Simulation summary

We ran r²SCAN+rVV10 on the (010) surface of Ag2NiGaF8 (Cmmm) (7.4 Å film) and found that its magnetic moment is 0.1 Bohr magnetons per atom.

We ran r²SCAN+rVV10 on Ni₃Cu₄(100) surface (C2/m, No. 12) (16.1-Å-thick slab) and found that its magnetic moment is 0.2 Bohr magnetons per atom.

When Cr3PtAu4 (Cmmm) is calculated with r²SCAN (remark: not the ground state), the magnetic moment is 1.6 Bohr magnetons per atom.

When Tl2MnSiSe4 (I-42m) is calculated with GGA-PBEsol (remark: not the ground state), the magnetic moment is 0.6 Bohr magnetons per atom.

When MnPt₇Si₂(100) surface (I4/mmm, No. 139) (5.9-Å-thick slab) is calculated with HSE (remark: not the ground state), the magnetic moment is 0.5 Bohr magnetons per atom.

We ran HSE on the (11-20) surface of Ru2RhCo3 (P3m1) (7.9 Å film) and found that its magnetic moment is 1.3 Bohr magnetons per atom.

When FeCo₂ (P-3m1, No. 164) is calculated with GGA-PBEsol, the magnetic moment is 2.0 Bohr magnetons per atom.

When Mn₂ZrWO₈(010) surface (Cmmm, No. 65) (10.5-Å-thick slab) is calculated with HISS (remark: not the ground state), the magnetic moment is 0.7 Bohr magnetons per atom.